DFT results

Within AM05, CsRb2KAu2Bi2 in Pm (remark: doubtful: it includes the strain energy of another functional's geometry) is found to have an E_mix (ref. CsK₃Au₂Bi₂ and CsRb₃Au₂Bi₂, both Pm) of 0.522 meV per atom.